Zn4Cu4As3P (I4mm) | DFT (r2SCAN) | atomic volume 15 Å³ per atom